Relaxed structures from a DFT study of N on O's site at the perfect basal screw dislocation in ZnO (P63mc)

They can include metastable forms and reference structures, such as a clean host or a free molecule. Learned potentials proposed many of the starting structures, and made any amorphous part.

The defect in the dipole's cell (NO287Zn288, charge -1), relaxed in r2SCAN:
576
Lattice="16.8602 -15.5683 1.6174 16.7856 15.5684 -1.618 0 0 12.941" pbc="T T T"
O 23.562 7.463 -0.682
Zn 10.482 8.074 -0.655
O 12.348 7.458 -0.468
Zn 21.709 8.096 -0.48
O 21.709 10.079 -0.468
Zn 12.35 10.677 -0.483
O 21.69 4.907 -0.382
Zn 12.356 5.486 -0.396
O 17.954 7.49 -0.384
Zn 16.085 8.104 -0.382
O 16.088 10.079 -0.389
Zn 17.955 10.704 -0.381
O 16.093 4.882 -0.301
Zn 17.96 5.514 -0.295
O 17.953 12.679 -0.305
Zn 16.08 13.301 -0.299
O 12.335 2.265 -0.183
Zn 21.669 2.931 -0.203
O 17.948 2.294 -0.127
Zn 16.085 2.91 -0.123
O 16.143 -0.301 0.135
Zn 18.013 0.328 0.131
O 21.77 -0.292 0.198
Zn 12.385 0.303 0.197
O 3.933 2.281 0.207
Zn 30.095 2.909 0.18
O 18.012 -2.888 0.307
Zn 16.142 -2.274 0.299
Zn 23.634 0.381 0.33
O 12.39 -2.916 0.382
Zn 21.767 -2.259 0.402
O 10.54 -0.318 0.412
N 26.274 2.234 0.354
Zn 7.712 2.85 0.46
O 23.619 -2.891 0.617
Zn 10.531 -2.285 0.581
O 7.714 4.826 0.588
Zn 26.362 5.435 0.605
O 10.531 -5.515 0.676
Zn 23.626 -4.861 0.655
O 27.349 -5.522 0.94
Zn 24.513 8.067 0.941
Zn 6.791 -4.873 0.968
O 6.784 -2.889 1.009
Zn 27.35 -2.29 1.034
O 24.505 4.871 1.032
Zn 9.549 5.46 1.006
O 9.545 7.437 0.966
Zn 24.574 2.852 1.116
O 20.759 7.496 1.139
O 13.289 10.059 1.137
O 29.218 -2.928 1.232
Zn 4.921 -2.282 1.222
O 27.388 -0.361 1.232
O 13.296 4.865 1.222
Zn 20.765 5.518 1.242
O 15.153 7.475 1.237
Zn 13.284 8.088 1.151
Zn 18.893 8.109 1.235
O 18.895 10.086 1.236
Zn 15.149 10.699 1.231
Zn 20.767 10.695 1.15
Zn 6.78 0.337 1.289
O 9.486 2.229 1.254
O 18.893 4.898 1.323
Zn 15.159 5.501 1.318
O 15.15 12.671 1.318
Zn 18.893 13.296 1.315
O 4.935 -0.306 1.431
Zn 29.194 0.33 1.431
O 20.734 2.297 1.425
Zn 13.282 2.898 1.437
O 32.957 -0.296 1.486
Zn 1.175 0.325 1.493
O 15.147 2.282 1.496
Zn 18.885 2.924 1.493
O 15.193 -13.272 1.741
Zn 18.934 -12.651 1.75
O 13.336 -0.316 1.818
O 18.953 -0.293 1.752
Zn 15.198 0.313 1.75
Zn 20.825 0.346 1.801
O 29.192 2.285 1.816
Zn 4.878 2.909 1.826
O 18.955 -10.678 1.916
Zn 15.209 -10.063 1.919
O 15.202 -2.898 1.918
Zn 18.955 -2.265 1.922
Zn 27.276 2.878 1.903
O 13.351 -10.684 2.01
Zn 20.819 -10.059 2.001
O 15.211 -8.084 1.999
Zn 18.955 -7.46 2.006
O 18.957 -5.484 2.003
Zn 15.207 -4.874 2.004
O 20.817 -2.89 2.021
Zn 13.33 -2.289 1.997
O 24.606 -0.287 2.004
Zn 9.55 0.315 2.02
O 20.82 -8.086 2.105
Zn 13.337 -7.477 2.084
O 13.343 -5.498 2.099
Zn 20.827 -4.864 2.089
O 6.708 2.238 2.051
O 9.572 -2.907 2.201
Zn 24.574 -2.243 2.227
O 27.336 4.861 2.235
Zn 6.765 5.468 2.21
O 9.578 -8.127 2.269
Zn 24.554 -7.489 2.297
O 24.555 -5.515 2.275
Zn 9.585 -4.889 2.289
O 7.73 -5.51 2.583
Zn 26.41 -4.883 2.562
Zn 7.741 -2.267 2.633
O 10.503 4.84 2.624
Zn 23.577 5.472 2.647
O 23.564 7.464 2.563
Zn 10.482 8.078 2.582
O 26.394 -2.92 2.654
O 3.975 -2.894 2.837
Zn 30.136 -2.271 2.849
Zn 26.382 0.383 2.79
O 23.524 2.265 2.805
Zn 12.356 5.487 2.84
O 12.347 7.459 2.769
Zn 21.712 8.098 2.757
O 16.089 10.079 2.849
O 21.71 10.081 2.768
Zn 12.345 10.692 2.752
O 7.792 -0.291 2.864
Zn 10.481 2.88 2.873
O 16.095 4.882 2.936
O 21.699 4.9 2.86
Zn 17.961 5.514 2.942
O 17.955 7.489 2.853
Zn 16.086 8.104 2.855
Zn 17.956 10.703 2.856
O 17.955 12.679 2.932
Zn 16.082 13.3 2.936
O 30.162 -0.308 3.043
Zn 21.706 2.923 3.03
O 2.123 -0.299 3.107
Zn 3.987 0.329 3.057
Zn 32.012 0.328 3.108
O 12.336 2.265 3.053
O 17.951 2.294 3.114
Zn 16.088 2.91 3.115
O 17.999 -13.276 3.366
Zn 16.128 -12.653 3.359
O 16.142 -0.302 3.37
O 21.759 -0.291 3.432
Zn 12.386 0.303 3.432
Zn 18.011 0.327 3.366
O 3.934 2.281 3.441
Zn 30.114 2.918 3.418
O 16.153 -10.679 3.537
Zn 18.016 -10.056 3.533
O 18.011 -2.888 3.542
Zn 16.141 -2.275 3.534
O 21.758 -10.687 3.618
Zn 12.393 -10.08 3.626
O 18.017 -8.081 3.624
Zn 16.147 -7.464 3.615
O 16.151 -5.487 3.622
Zn 18.019 -4.863 3.619
O 12.391 -2.915 3.617
Zn 21.761 -2.261 3.635
O 10.54 -0.318 3.647
Zn 23.611 0.371 3.566
O 26.32 2.258 3.638
O 12.396 -8.095 3.7
Zn 21.764 -7.469 3.72
O 21.764 -5.493 3.709
Zn 12.392 -4.892 3.713
Zn 7.712 2.851 3.694
Zn 10.531 -2.285 3.814
O 7.715 4.827 3.822
Zn 26.371 5.463 3.838
O 23.617 -8.123 3.918
Zn 10.521 -7.5 3.883
O 10.531 -5.512 3.91
Zn 23.627 -4.856 3.89
O 23.616 -2.884 3.853
O 27.349 -5.518 4.179
Zn 6.792 -4.874 4.2
O 6.784 -2.889 4.244
Zn 9.548 5.464 4.24
O 9.544 7.44 4.201
Zn 24.514 8.08 4.178
Zn 27.344 -2.248 4.259
O 24.532 4.854 4.272
O 27.358 -0.293 4.432
Zn 24.549 2.867 4.388
O 20.76 7.493 4.375
Zn 13.282 8.095 4.385
O 13.286 10.068 4.37
Zn 20.768 10.695 4.386
O 29.203 -2.907 4.467
Zn 4.921 -2.282 4.458
Zn 6.78 0.338 4.524
O 9.485 2.229 4.489
O 13.296 4.866 4.457
Zn 20.768 5.516 4.478
O 15.151 7.477 4.472
Zn 18.895 8.108 4.471
O 18.897 10.085 4.473
Zn 15.148 10.701 4.467
O 18.898 4.896 4.559
Zn 15.159 5.503 4.553
O 15.147 12.674 4.552
Zn 18.893 13.296 4.551
O 4.936 -0.306 4.667
O 32.961 -0.298 4.725
Zn 1.179 0.325 4.729
Zn 29.198 0.328 4.654
O 15.148 2.283 4.732
O 20.753 2.298 4.658
Zn 13.283 2.899 4.673
Zn 18.898 2.922 4.726
O 15.204 -13.273 4.983
Zn 18.936 -12.651 4.983
O 18.952 -0.293 4.987
Zn 15.198 0.314 4.986
Zn 20.819 0.347 5.039
O 29.18 2.287 5.042
O 13.336 -0.315 5.053
Zn 4.879 2.909 5.06
O 13.352 -10.679 5.249
O 18.955 -10.678 5.151
Zn 15.212 -10.059 5.153
Zn 20.82 -10.058 5.236
O 15.21 -8.082 5.234
Zn 18.955 -7.459 5.24
O 18.957 -5.483 5.238
Zn 15.207 -4.874 5.238
O 15.202 -2.898 5.153
Zn 13.331 -2.287 5.231
Zn 18.952 -2.265 5.158
O 24.607 -0.27 5.235
Zn 27.32 2.908 5.215
O 20.82 -8.085 5.339
Zn 13.336 -7.477 5.314
O 13.342 -5.498 5.333
Zn 20.827 -4.863 5.325
O 20.816 -2.888 5.257
Zn 9.55 0.316 5.255
O 6.708 2.239 5.285
O 9.573 -2.902 5.436
Zn 6.766 5.469 5.443
O 9.58 -8.114 5.505
Zn 24.555 -7.481 5.532
O 24.559 -5.504 5.51
Zn 9.587 -4.884 5.523
Zn 24.569 -2.237 5.461
O 27.336 4.873 5.465
O 7.731 -5.501 5.819
Zn 26.412 -4.862 5.793
O 23.568 7.46 5.796
Zn 10.48 8.086 5.816
O 26.4 -2.891 5.881
Zn 7.741 -2.265 5.868
O 10.503 4.84 5.858
Zn 23.584 5.473 5.886
O 12.345 7.464 6.002
Zn 21.714 8.097 5.992
O 21.712 10.079 6.003
Zn 12.345 10.695 5.988
O 3.976 -2.894 6.073
Zn 30.135 -2.268 6.085
O 7.792 -0.29 6.099
Zn 26.373 0.358 6.054
O 23.539 2.267 6.055
Zn 10.48 2.881 6.107
O 21.709 4.898 6.095
Zn 12.355 5.491 6.073
O 17.955 7.489 6.087
Zn 16.086 8.106 6.09
O 16.088 10.08 6.083
Zn 17.956 10.704 6.091
O 16.096 4.882 6.17
Zn 17.963 5.513 6.177
O 17.952 12.679 6.167
Zn 16.08 13.301 6.172
O 2.123 -0.299 6.345
O 30.152 -0.301 6.272
Zn 3.987 0.329 6.293
Zn 32.01 0.326 6.342
O 12.334 2.265 6.287
O 17.958 2.295 6.346
Zn 16.093 2.91 6.348
Zn 21.71 2.923 6.272
O 18.007 -13.277 6.602
Zn 16.14 -12.65 6.596
O 16.142 -0.301 6.605
Zn 18.011 0.329 6.602
Zn 30.123 2.921 6.648
O 21.76 -0.289 6.665
Zn 12.386 0.304 6.667
O 3.937 2.281 6.676
O 16.155 -10.676 6.771
Zn 18.019 -10.054 6.768
Zn 16.147 -7.462 6.849
O 18.011 -2.887 6.778
Zn 16.141 -2.274 6.769
Zn 23.608 0.367 6.811
O 26.32 2.26 6.834
O 21.758 -10.687 6.852
Zn 12.402 -10.065 6.862
O 12.396 -8.086 6.935
O 18.018 -8.079 6.859
O 16.151 -5.486 6.857
O 21.765 -5.491 6.944
Zn 12.395 -4.888 6.948
Zn 18.019 -4.862 6.854
O 12.392 -2.912 6.852
Zn 21.76 -2.261 6.872
O 10.54 -0.316 6.882
Zn 7.712 2.851 6.929
Zn 21.765 -7.467 6.955
Zn 10.532 -2.283 7.05
O 23.618 -8.121 7.15
Zn 10.524 -7.486 7.12
O 10.532 -5.503 7.145
Zn 23.627 -4.853 7.127
O 23.618 -2.878 7.086
O 7.714 4.828 7.056
Zn 26.37 5.478 7.077
O 27.346 -5.508 7.409
Zn 6.792 -4.868 7.436
O 9.544 7.44 7.433
Zn 24.512 8.084 7.415
O 6.784 -2.885 7.479
Zn 27.345 -2.253 7.505
O 24.537 4.85 7.507
Zn 9.548 5.464 7.474
O 20.761 7.491 7.608
Zn 13.281 8.095 7.619
O 13.286 10.067 7.603
Zn 20.768 10.695 7.621
O 29.204 -2.903 7.704
Zn 4.921 -2.28 7.693
O 27.355 -0.294 7.672
O 9.485 2.23 7.724
Zn 24.554 2.865 7.653
O 13.295 4.866 7.69
Zn 20.771 5.514 7.712
O 15.15 7.477 7.706
Zn 18.896 8.108 7.705
O 18.897 10.085 7.707
Zn 15.147 10.703 7.702
Zn 6.781 0.339 7.759
O 18.9 4.896 7.793
Zn 15.157 5.503 7.786
O 15.145 12.675 7.788
Zn 18.893 13.297 7.786
O 4.936 -0.305 7.903
Zn 29.196 0.33 7.894
O 20.759 2.299 7.894
Zn 13.282 2.899 7.905
O 32.955 -0.296 7.96
Zn 1.175 0.324 7.965
O 15.146 2.282 7.962
Zn 18.902 2.922 7.963
O 15.205 -13.274 8.213
Zn 18.939 -12.651 8.221
O 18.952 -0.292 8.222
Zn 15.199 0.314 8.221
O 13.337 -0.314 8.288
Zn 20.82 0.349 8.278
O 29.181 2.291 8.261
Zn 4.878 2.909 8.297
O 18.957 -10.678 8.386
Zn 15.215 -10.057 8.388
O 15.203 -2.896 8.389
Zn 18.953 -2.264 8.394
Zn 27.323 2.91 8.448
O 13.353 -10.677 8.479
Zn 20.821 -10.058 8.471
O 15.211 -8.08 8.468
Zn 18.955 -7.458 8.475
O 18.957 -5.483 8.473
Zn 15.209 -4.871 8.474
O 20.816 -2.888 8.493
Zn 13.332 -2.286 8.467
O 24.606 -0.27 8.467
Zn 9.55 0.316 8.49
O 6.708 2.24 8.521
O 20.82 -8.085 8.573
Zn 13.339 -7.471 8.551
O 13.344 -5.493 8.567
Zn 20.827 -4.863 8.561
O 9.58 -8.105 8.738
O 24.558 -5.508 8.743
O 9.573 -2.899 8.672
Zn 24.567 -2.234 8.702
O 27.34 4.879 8.687
Zn 6.765 5.466 8.678
Zn 24.554 -7.483 8.767
Zn 9.586 -4.879 8.76
Zn 26.409 -4.864 9.03
O 23.567 7.457 9.028
Zn 10.481 8.079 9.05
O 7.731 -5.499 9.054
O 26.397 -2.895 9.118
Zn 7.741 -2.263 9.104
O 10.502 4.84 9.092
Zn 23.586 5.468 9.125
O 12.346 7.46 9.235
Zn 21.714 8.096 9.226
O 21.712 10.079 9.237
Zn 12.344 10.691 9.224
O 3.975 -2.894 9.308
Zn 30.132 -2.264 9.327
O 7.792 -0.288 9.335
Zn 26.371 0.356 9.311
O 23.545 2.269 9.298
Zn 10.48 2.88 9.342
O 21.708 4.897 9.329
Zn 12.355 5.487 9.308
O 17.953 7.49 9.32
Zn 16.085 8.106 9.324
O 16.088 10.08 9.317
Zn 17.955 10.704 9.325
O 16.092 4.882 9.402
Zn 17.958 5.514 9.407
O 17.953 12.679 9.401
Zn 16.08 13.302 9.407
O 30.144 -0.297 9.511
Zn 3.986 0.33 9.528
O 12.335 2.265 9.522
Zn 21.717 2.92 9.517
O 2.122 -0.299 9.579
Zn 32.002 0.327 9.58
O 17.947 2.293 9.572
Zn 16.086 2.91 9.58
O 18.004 -13.277 9.837
Zn 16.138 -12.65 9.832
O 16.144 -0.301 9.841
Zn 18.014 0.328 9.839
O 21.758 -0.29 9.899
Zn 12.386 0.304 9.902
O 3.934 2.281 9.912
Zn 30.113 2.923 9.883
O 16.157 -10.677 10.004
Zn 18.02 -10.054 10.003
O 18.012 -2.887 10.014
Zn 16.142 -2.274 10.005
O 26.329 2.261 10.028
O 21.757 -10.688 10.088
Zn 12.405 -10.061 10.096
O 18.019 -8.079 10.094
Zn 16.149 -7.46 10.085
O 16.152 -5.484 10.092
Zn 18.02 -4.862 10.09
O 12.392 -2.911 10.087
Zn 21.762 -2.26 10.109
O 10.54 -0.316 10.118
Zn 23.609 0.37 10.056
O 12.397 -8.082 10.168
Zn 21.764 -7.471 10.191
O 21.762 -5.495 10.179
Zn 12.396 -4.887 10.184
Zn 7.712 2.85 10.165
O 23.615 -2.89 10.318
Zn 10.531 -2.283 10.287
O 7.714 4.826 10.292
Zn 26.372 5.47 10.311
O 23.617 -8.125 10.384
Zn 10.525 -7.484 10.357
O 10.532 -5.501 10.38
Zn 23.625 -4.86 10.362
O 27.347 -5.516 10.642
Zn 24.512 8.082 10.647
Zn 6.791 -4.867 10.672
O 6.783 -2.884 10.714
Zn 27.342 -2.258 10.748
O 24.537 4.846 10.74
Zn 9.548 5.46 10.71
O 9.545 7.437 10.669
O 20.757 7.494 10.84
O 13.289 10.058 10.835
O 29.204 -2.91 10.94
Zn 4.92 -2.28 10.928
O 27.35 -0.31 10.918
Zn 24.582 2.852 10.916
O 13.295 4.865 10.926
Zn 20.761 5.517 10.939
O 15.153 7.475 10.941
Zn 13.283 8.088 10.853
Zn 18.892 8.109 10.939
O 18.895 10.086 10.941
Zn 15.147 10.702 10.936
Zn 20.767 10.695 10.856
Zn 6.78 0.338 10.995
O 9.485 2.229 10.959
O 18.89 4.898 11.025
Zn 15.159 5.501 11.022
O 15.147 12.674 11.022
Zn 18.892 13.296 11.02
O 4.935 -0.304 11.138
Zn 29.179 0.343 11.135
O 20.727 2.295 11.113
Zn 13.282 2.898 11.141
O 32.955 -0.296 11.192
Zn 1.174 0.325 11.199
O 15.146 2.282 11.199
Zn 18.881 2.924 11.192
O 15.199 -13.272 11.445
Zn 18.936 -12.651 11.457
O 13.336 -0.315 11.524
O 18.956 -0.293 11.459
Zn 15.199 0.313 11.456
Zn 20.829 0.35 11.517
O 29.171 2.304 11.488
Zn 4.878 2.908 11.533
O 18.955 -10.678 11.622
Zn 15.218 -10.056 11.622
O 15.203 -2.897 11.624
Zn 18.956 -2.264 11.63
O 13.358 -10.673 11.708
Zn 20.82 -10.059 11.707
O 15.213 -8.079 11.703
Zn 18.955 -7.459 11.712
O 18.957 -5.484 11.709
Zn 15.209 -4.872 11.71
O 20.818 -2.889 11.729
Zn 13.331 -2.288 11.704
O 24.596 -0.294 11.684
Zn 9.55 0.315 11.726
O 20.82 -8.087 11.809
Zn 13.34 -7.472 11.787
O 13.344 -5.493 11.803
Zn 20.828 -4.863 11.797
O 6.708 2.239 11.757
Zn 27.281 2.895 11.758
O 9.573 -2.903 11.908
Zn 24.57 -2.241 11.934
O 27.348 4.904 11.915
Zn 6.765 5.464 11.915
O 9.578 -8.106 11.968
Zn 24.553 -7.491 12.002
O 24.554 -5.517 11.979
Zn 9.588 -4.885 11.998
O 7.73 -5.499 12.288
Zn 26.408 -4.882 12.265
Zn 7.741 -2.266 12.34
O 10.503 4.839 12.329
Zn 23.572 5.471 12.347
O 26.394 -2.918 12.353
O 3.975 -2.894 12.543
O 23.458 2.249 12.485
Zn 30.133 -2.263 12.56
O 7.792 -0.29 12.571
Zn 26.386 0.409 12.558
Zn 10.481 2.879 12.578
O 30.15 -0.298 12.74
O 2.122 -0.299 12.813
Zn 3.986 0.329 12.763
Zn 32.004 0.329 12.813
O 17.999 -13.276 13.072
Zn 16.129 -12.651 13.067
O 16.154 -10.677 13.241
Zn 18.017 -10.055 13.24
O 21.756 -10.689 13.324
Zn 12.409 -10.066 13.329
O 18.018 -8.08 13.33
Zn 16.147 -7.463 13.323
O 16.151 -5.487 13.329
Zn 18.019 -4.863 13.326
O 12.402 -8.082 13.404
Zn 21.764 -7.471 13.426
O 21.763 -5.496 13.415
Zn 12.392 -4.895 13.42
O 23.616 -8.127 13.622
Zn 10.523 -7.506 13.596
